Computed values

LiTlHgZnS4 in I-4, No. 82 by r2SCAN meta-GGA => density ρ 5.43 g cm⁻³, energy above the lowest-energy combination of other phases 8 meV atom⁻¹, E_coh per atom 2.85 eV per atom
Mg2ZnBeTe4 in Pc, No. 7 by a search for surface states (r2SCAN+rVV10) (remark: may differ on a face or cut of like energy) => surface band gap (semilocal DFT) 2.55 eV
CaMgPd(2 1 0) in Pnma, No. 62 by r2SCAN meta-GGA => E_vac − E_F 3.31 eV
CsZrTe2(10-11) in R-3m, No. 166 by r2SCAN+rVV10 => E_vac − E_F 2.36 eV
InAlO3(1 0 0) in Pnma, No. 62 by r2SCAN meta-GGA => surface formation energy 0.67 J/m2
Ba3Ge2Bi3(OH)3 in C2/m by r2SCAN+rVV10 => exfoliation energy 19.2 meV/Å^2, monolayer ionization potential 1.05 eV, isolated-layer net areal moment density m/A 0 μB per nm², theoretical ΔE (lowest direct gap − fundamental gap, free-standing 1L) 0.00 eV, theoretical band gap increase from bulk to freestanding monolayer -0.03 eV
Mn4FeSb4 in C2/m, No. 12 by r2SCAN meta-GGA => net magnetization 0.00 Bohr magnetons per atom
BaPdCl6 in R-3, No. 148 by HSE06 hybrid DFT => theoretical bandgap 2.42 eV
La2Cu2Te3Se in P21, No. 4 by r2SCAN+rVV10 => formation energy per atom -1.28 eV per atom
Ti4Ta2Ge3C4 in P-6m2, No. 187 by r2SCAN meta-GGA => elastic shear modulus 124 GPa, Young's modulus 306 GPa
Ni3RhPt2 in P2/m, No. 10 by r2SCAN meta-GGA => volume 12.9 A^3/atom
NiHfTi12O28 in C2/m by r2SCAN+U => elastic shear modulus 113 GPa, Young's modulus 289 GPa
YAl7N8 in Cm, No. 8 by r2SCAN meta-GGA => density ρ 3.59 g cm⁻³, energy above the lowest-energy combination of other phases 154 meV atom⁻¹, E_coh per atom 5.75 eV per atom
Lu3NiRh2 in P4/mmm by r2SCAN meta-GGA => volume 18.2 A^3/atom
Tl4WO5(1 1 0) in I4, No. 79 by r2SCAN meta-GGA => energy of adsorption of H2O -0.51 eV
Mg2Sc2Zr6C3N7 in P-3m1, No. 164, dilute-limit Cu incorporation by r2SCAN meta-GGA => solution energy of Cu 2.04 eV, solution enthalpy ΔH_sol of Cu at the solid solubility limit 2.18 eV, Cu solute misfit volume ΔV 5.2 Å³, heat of solution at saturation minus that from the element 0.14 eV
La4Cu2Te3 in C2/m by DFT (PBEsol) => formation energy per atom -1.10 eV per atom
La2Ti2SiO9 in C2/m, No. 12 by HSE06 hybrid DFT => theoretical smallest valence-to-conduction band separation at the same k-point 4.28 eV
Ba3Sr2Sc4NbO13 in P4/mmm, No. 123 by r2SCAN meta-GGA => formation energy per atom -3.37 eV per atom
TaAs in I41md by r2SCAN meta-GGA => volume 17.3 A^3/atom
ScNi2Pt9CuZn3 in Pmmm, No. 47 by r2SCAN meta-GGA => formation energy per atom -0.54 eV per atom
NaZr2N3(10-12) in P-3m1, No. 164 by r2SCAN meta-GGA => surface formation energy 1.25 J/m2
Cr2MoO6 in P42/mnm, No. 136 by r2SCAN+U => bulk modulus K 226 GPa
FeIrO4 in Cmmm, No. 65 by r2SCAN meta-GGA => density ρ 8.24 g cm⁻³, energy above the lowest-energy combination of other phases 1 meV atom⁻¹, E_coh per atom 5.05 eV per atom, D(E_F) 0.15 per eV per atom